First-principles data

Crystal; Functional; Remark; Result
Hf₂Te (001) on cubic ZrO₂ (110); r2SCAN+rVV10; this method failed a lab check: work of separation; work of separation per unit area 1.08 J/m^2
SrHCl (001) on ilmenite-type CaSnO₃ (01-12); r2SCAN+rVV10; -; "work of separation per unit area 0.71 J/m^2; minimum atom–atom distance between film and substrate 2.65 Å; interfacial dipole 0.90 eV"